{"compound": "TaTeSe", "space_group": "#160", "method": "optB86b-vdW", "formation energy per atom [eV/atom]": -0.6}
{"compound": "Cs2CdF4", "space_group": "#139", "method": "HSE06", "computed Eg [eV]": 6.1}
{"compound": "TaNi8", "space_group": "#139", "method": "PBE", "elastic shear modulus [GPa]": 86, "Young's modulus (Y) [GPa]": 227}
{"compound": "KTl(CO3)2", "space_group": "#148", "method": "r2SCAN+rVV10", "formation energy per atom [eV/atom]": -1.5}
{"compound": "Gd3BiO4I4", "space_group": "#38", "method": "r2SCAN+rVV10", "volumetric mass density [g/cm3]": 7.17, "energy relative to competing phases [meV per atom]": 5, "cohesion energy [eV/atom]": 5.24}
{"compound": "MgB2C2", "space_group": "Pnnm", "method": "HSE06", "atomic volume [Å³/atom]": 9}
{"compound": "ScTe2", "space_group": "#205", "method": "PBE", "volumetric mass density [g/cm3]": 5.51, "energy relative to competing phases [meV per atom]": 182, "cohesion energy [eV/atom]": 3.83, "density of states at the Fermi level [per eV per atom]": 1.24}
{"compound": "VO", "space_group": "#59", "method": "r2SCAN+U", "bulk elastic modulus [GPa]": 180}
{"compound": "BaSrCaBr6", "space_group": "#149", "method": "optB88-vdW", "atomic volume [Å³/atom]": 38}
{"compound": "Na2BaSn", "space_group": "#225", "method": "r²SCAN", "total magnetic moment per atom [μ_B/atom]": 0.0}
{"compound": "Ba2PdTiO5", "space_group": "#25", "method": "r²SCAN", "total magnetic moment per atom [μ_B/atom]": 0.0}
{"compound": "Li2(IO3)2(O2)", "space_group": "P1", "method": "PBEsol", "formation energy per atom [eV/atom]": -0.8}
{"compound": "MgPd2Al2", "space_group": "#164", "system": "(01-11) facet", "method": "r²SCAN", "WF [eV]": 4.0}
{"compound": "antifluorite Li2Po", "method": "r²SCAN", "electronic dielectric permittivity εel (r2SCAN meta-GGA)": 5.29}
{"compound": "LiCoPtAl4", "space_group": "#123", "method": "PBE", "total magnetic moment per atom [μ_B/atom]": 0.0}
{"compound": "RbAl(SeO4)2", "space_group": "#164", "method": "r²SCAN", "total magnetic moment per atom [μ_B/atom]": 0.0}